At the DFT (r2SCAN) level, FrPoF6 (R-3m) shows a hole mass (in the ab plane) of 21 m_e and a hole mass (along c) of 21 m_e. At the r2SCAN+SOC level, monoclinic As$_4$Co$_3$Rh (Pm, #6) shows an orbital moments (spins along [1 0 −0.42], Rh) of -0.005 μB. According to r2SCAN+SOC, LiGdOSe (P4/nmm) has a magnetic anisotropy constant of -0.24 MJ/m³ and a magnetic anisotropy energy of -0.10 meV per magnetic atom. At the r2SCAN with HSE06 band edges level, Sb-site Mn (MnSb) in cubic Ba$_4$NaO$_{12}$Sb$_3$ (Im$\bar{3}$m, #229) shows a transition level above valence band (+2/+1) of 0.40 eV.